Simulation summary

Within HSE, interstitial Ti in diamond-cubic Ge in Fd-3m (at the measured lattice, charge +1, spin 3/2, about Td symmetry, nucleus: Ge with 4 Ge at 2.44 to 2.45 Å, 4.71 Å from the atom with the most spin, mean of 12 alike) (remark: the isotropic part lacks core polarization) is found to have a ⁷³Ge Fermi contact hyperfine interaction of -0.43 MHz and a b(⁷³Ge) (hyperfine tensor with A∥ = a + 2b) of 0.04 MHz.

A Si-for-Ge substitution neighboring an Al-for-Ge substitution in alpha-quartz germanium(IV) oxide in P3₁21 (charge 0, spin 1/2, about C1 symmetry, nucleus: Ge with 4 O at 1.72 to 1.82 Å, 1.82 Å from the atom with the most spin) was studied in HSE (remark: HSE06, which gave the structure, may spread the hole too far; the isotropic part lacks core polarization), where its ⁷³Ge Fermi contact hyperfine interaction equals 14.5 MHz and its b(⁷³Ge) (hyperfine tensor with A∥ = a + 2b) equals 0.38 MHz.

A H interstitial neighboring a Sn-for-Ge substitution in zinc-blende Si₀.₅Ge₀.₅ (an ordered alloy, charge 0, spin 1/2, about C3v symmetry, nucleus: Ge with 4 Si at 2.40 Å, 4.04 Å from the atom with the most spin, mean of 3 alike) was studied in PBEsol on HSE06 geometries (remark: this charge is never the stable one; sensitive to the k-mesh; rough, as it's sensitive to the k-mesh; the isotropic part lacks core polarization), where its ⁷³Ge Fermi contact hyperfine interaction equals -1.86 MHz and its b(⁷³Ge) (hyperfine tensor with A∥ = a + 2b) equals -1.20 MHz.